{"formula": "O vacancy close to the interface of a HfO₂/SiO₂ gate stack on Si₀.₅Ge₀.₅(001) biaxially strained to match Si", "case": "1.1 Å into the amorphous SiO2 from interface 1, the upper (001) face of Si0.5Ge0.5 against SiO2, total charge 0, reaction: Si-Si + H2O → Si-OH + H-Si", "xc": "r2SCAN+rVV10", "remark": "one path at one site in one model; may include a change elsewhere in the stack; not checked against measurements", "energy of the initial state with respect to the neutral site plus free H₂O [eV]": -0.46, "saddle-point energy relative to the neutral site and H₂O at infinite separation [eV]": 0.03, "EFS − E(site⁰) − E(H₂O, gas) [eV]": -2.60}
{"formula": "an O vacancy near the interface of SiO2 on the polar faces of 4H-SiC", "case": "5.6 Å into the amorphous SiO2 from interface 2, the C face, (000-1), of 4H-SiC against SiO2, total charge 0, reaction: Si-Si + H2O → Si-OH + H-Si", "xc": "RPBE", "remark": "one path at one site in one model; an end point may not be fully relaxed; not checked against measurements", "energy of the initial state with respect to the neutral site plus free H₂O [eV]": 0.46, "saddle-point energy relative to the neutral site and H₂O at infinite separation [eV]": 2.71, "EFS − E(site⁰) − E(H₂O, gas) [eV]": -0.33}